tetragonal Bi1 Ca1 Co1 La2 (space group #123), neutral Bi self-interstitial, supercell of 30 atoms by r2SCAN => largest atomic shift in the host crystal 0.526 angstrom
1T-CaI2, two-dimensional (2D) nanosheet, 4L by MGGAC => me* 0.65 m0
tetragonal Ba2 Fe1 Nb1 O6 (space group #123), substitutional Ti impurity at the Nb site, on 1 of 4 sublattice sites by HSE06 (remark: not the ground state; doubtful: it includes the strain energy of another functional's geometry) => substitution energy 0.39 eV
La2ScZrAs4 (space group P2/m), neutral Zr vacancy, 32-atom cell, from the pure elements by rev-vdW-DF2 (remark: doubtful: it includes the strain energy of another functional's geometry) => E_f 4.63 eV
tetragonal Ge2 Ni2 Sr1 (space group #139), (101)-oriented surface, thickness t = 3.8 Å by r2SCAN => average nearest-neighbor distance 2.392 angstrom, vertical distance between the film's topmost and bottommost nuclei 3.103 angstrom, minimum interatomic distance 2.256 angstrom
t-HfO2, (100)-oriented surface, thickness t = 5.3 Å by PBEsol (remark: doubtful: the cell's symmetry or starting geometry may have kept it from a lower structure) => VBM depth below vacuum 4.62 eV
orthorhombic Ge2 Nb1 Ti1 Zr1 (space group #65) by TPSS => near-Fermi-level density of states (DOS, window half-width ≈ 0.4 eV) 0.641 states/eV per atom
monoclinic Cs1 Se2 Ti1 (space group #15) by PBE0 => bulk modulus 13 GPa